formula & case & theory & remark & result \\
\hline
near-interface oxygen vacancy in a-Al$_2$O$_3$/a-InGaZnO$_4$ & at a depth of 2.5 Å in amorphous InGaZnO$_4$ from interface 2, with 1 Ga, 2 In and 1 Zn nearest neighbors & TASK & one site in one model; the glass itself may hold the carrier; a nearby site is lower; a lower state of another sort isn't counted; not converged with the cell's size; a lower structure may be missing; the same calculation in HSE06 missed its lab check & (+2/0) charge transition level above the VBM of amorphous InGaZnO$_4$ 1.61 eV \\
H_i near the amorphous SiO$_2$/amorphous InGaZnO$_4$ interface, model 2 & depth of 4.0 Å in amorphous SiO$_2$ from interface 2, 1 O neighbor(s) in charge state +1, 1 Si neighbor(s) in charge state -1 & TASK & one site in one model; one charge is only metastable; its depth differs with its charge; the same calculation in HSE06 missed its lab check & (+1/0) charge transition level above the VBM of amorphous InGaZnO$_4$ 4.82 eV; (+1/-1) charge transition level above the VBM of amorphous InGaZnO$_4$ 3.40 eV \\